DFT results

DFT (r2SCAN) gives a (100) slab of PtAl$_{2}$ (platinum dialuminide) [Fm$\bar{3}$m] (fluorite-type structure, 17.7 Å slab, with a stepped cut in a cell of 4.17 × 8.34 Å, on one of the slab's two faces, for the Pt atom 0.42 Å below the outermost atom) a net Bader charge of -2.58 e and a minimum Pt-Al distance of 2.398 Å.

DFT (r2SCAN) predicts that the (01-12) surface of AlN [P63mc] (wurtzite structure, 18.3 Å slab, with a stepped cut in a cell of 6.21 × 7.96 Å at 67°, on one of the slab's two faces, for the N atom 0.05 Å below the outermost atom) (remark: may depend on the slab's thickness) has a net Bader charge of -2.36 e and a minimum N-Al distance of 1.768 Å.

DFT (r2SCAN) predicts that a (311) slab of Si (silicon) [Fd$\bar{3}$m] (18.0 Å thick slab, stepped cut, 7.69 × 13.33 Å surface cell, γ = 73°, Si atom 0.17 Å below the topmost atom on one of the two faces) has a net Bader charge of 0.27 e and a minimum Si-Si distance of 2.274 Å.

DFT (r2SCAN) gives the (111) surface of RhAl [Pm-3m] (15.5 Å slab, with a stepped cut in a cell of 4.21 × 7.29 Å, for the Al atom 0.60 Å below the outermost atom) a net Bader charge of 1.62 e and a minimum Al-Rh distance of 2.508 Å.